Computed values

* rhombohedral HgCd3STe3 (R3m, #160): PBEsol density of states within about 0.2 eV of the Fermi level 0.447 states/eV per atom
* VCo4Si5 (P3m1): HSE06 volume 12.5 Å³ per atom